Simulation summary

Calculations on a magnesium substitutional on indium (Mg_{In}) in tetragonal Lu-Ni-In compound Lu2Ni2In (P4/mbm) (1 in 6) with HISS yield a density of states within about 0.4 eV of the Fermi level of 0.412 states/eV per atom.
With r²SCAN, we obtain for the (1 1 0) surface of orthorhombic Zn2CdS3 (zinc cadmium sulfide) (Cmc2_1) (11.7 Å film) a mean distance to the nearest neighbour of 2.330 Å, a distance between the film's outermost nuclei of 10.06 Å and a shortest distance between two atoms of 2.242 Å.
With GGA-PBEsol, we obtain for monoclinic MgHgZn2Se3S (Cm) a computed band gap of 0.84 eV.
With GGA-PBEsol, we obtain for the (100) surface of BaAgSF (P4/nmm) (8.4 Å film) a surface energy of 0.63 J/m².
Calculations on a (010)-cut slab of Sc-Zn-Sn compound Sc6Zn5Sn (about 7 Å thick ({110} on the underlying cubic axes), with Mg for the outermost Sc) with r²SCAN yield a work function of 4.04 eV.
With GGA-PBEsol, we obtain for monoclinic silver antimony sulfide (P2/c) a lowest optical phonon at the zone centre (negative if imaginary) of 31.39 cm⁻¹.
With MACE-MPA-0 (machine-learned potential), we obtain for cubic Pd-In compound PdIn2 (Fm-3m) (remark: without LO-TO splitting) a top optical phonon of 133 cm⁻¹.
Calculations on PdNi6 (I4/mmm) with GGA-PBEsol yield a density of states within about 0.4 eV of the Fermi level of 1.505 states/eV per atom, a spin polarisation near the Fermi level of -63.61 % and a largest spin moment on one atom of 0.689 μB.
Calculations on a two-dimensional crystal of monoclinic HfZrTiS6 (hafnium zirconium titanium sulfide) (Cm) (1 layer) with HSE06+D3 yield a mean distance to the nearest neighbour of 2.474 Å, a height between the outermost atoms of 2.936 Å, a lattice constant a of 3.567 Å and a lattice constant b of 18.51 Å.
With PBEsol+DMFT, we obtain for a neutral phosphorus-on-nickel antisite defect (P_{Ni}) (11-fold site) in tetragonal FeNi5P (iron nickel phosphide) (P4/mmm) (28-atom cell) a largest lasting moment of a d shell in the paramagnet of 2.671 μB and a largest instantaneous moment of a d shell of 2.845 μB.
Calculations on Mg2Cd8S6Te3Se (Pm) with PET-OMAD-S (machine-learned potential) yield a volume of 27.4 Å³ per atom.
With r²SCAN, we obtain for a (1 1 0)-oriented tetragonal Mo-Pt compound MoPt4 surface (I4/mmm) (3.9 Å film) a surface energy of 2.33 J/m².
Calculations on a (1 0 0)-oriented tetragonal Pd-Ni-Au compound PdNiAu6 surface (I4/mmm) (10.1 Å film) with HSE yield a computed band gap of 0.00 eV.
Calculations on a neutral carbon-on-nitrogen antisite defect (C_{N}) (site 3 of 3) in trigonal Ti4V2C3N3 (P3m1) (48-atom cell) with GGA-PBEsol yield a density of states within about 0.4 eV of the Fermi level of 0.418 states/eV per atom.
Calculations on an oxygen substitutional on nitrogen (O_{N}) in trigonal TiTaN (titanium tantalum nitride) (P3m1) (1 in 9) with r²SCAN yield a density of states within about 0.4 eV of the Fermi level of 0.334 states/eV per atom.
With r2SCAN+rVV10, we obtain for Ti6In2O (Fm-3m) an energy of formation of -0.85 eV per atom.